Calculated properties

At the rev-vdW-DF2 level, the CO adsorbate layer on the N termination of ε-TaN(10-11) (1.12 nm² surface supercell) (remark: not checked against measurements) shows a mean energy of adsorption per adsorbed species at 0.9 nm⁻² (more negative = stronger binding, zero = unbound) of -1.96 eV, a mean energy of adsorption per adsorbed species at 3.6 nm⁻² (more negative = stronger binding, zero = unbound) of -1.80 eV, a mean energy of adsorption per adsorbed species at 5.4 nm⁻² (more negative = stronger binding, zero = unbound) of -1.60 eV, a mean energy of adsorption per adsorbed species at 7.1 nm⁻² (more negative = stronger binding, zero = unbound) of -1.46 eV, a mean energy of adsorption per adsorbed species at 8.9 nm⁻² (more negative = stronger binding, zero = unbound) of -1.31 eV and a mean energy of adsorption per adsorbed species at 10.7 nm⁻² (more negative = stronger binding, zero = unbound) of -1.18 eV. At the r2SCAN + dilute-defect thermodynamics level, Cu<sub>3</sub>Al (space group Pmmn, #59) (Al-rich by 0.2 at.%, lattice parameter a smaller than b) (remark: this method missed its lab check on diffusion in compounds) shows a c-axis effective activation energy for diffusion mediated by Al vacancies at 300 °C, E<sub>f</sub> + E<sub>m</sub> of 6.02 eV, a c-axis effective activation energy for diffusion mediated by Cu vacancies at 300 °C, E<sub>f</sub> + E<sub>m</sub> of 1.86 eV and an E<sub>a</sub>,eff for Cu_i-mediated diffusion along [001] at 300 °C (formation + migration) of 3.52 eV.